Simulation summary

Mn at the symmetric Σ3 (111)[1$\bar{1}$0] tilt GB in body-centered cubic Mo, sitting substitutionally on Mo positions, solute excess counted as 5.82 solute atoms per nm² by r2SCAN + Landauer transport (remark: this method missed its lab check on pure metals' clean boundaries; the functionals differ widely on the added resistance; what a magnetic solute adds depends strongly on the functional; the functionals differ on the solute's moment; may not be converged) -> specific resistance added to the clean boundary's 0.104 fΩ m², specific resistance 0.890 fΩ m², mean electron reflection probability 51.9 %, Landauer conductance per area 0.5827 ×10¹⁵ S/m²
the gas-phase dissociative ionization e⁻ + Rh(hfac) → Rh + hfac⁺ (rearranged) + 2 e⁻, hfac: hexafluoroacetylacetonato by PBE0-D3(BJ)//ωB97X-D3(BJ) (remark: not checked against measurements; a ground state's spin is unsure; an atom's spin-orbit lowering may be too small) -> thermochemical threshold energy at 0 K 13.69 eV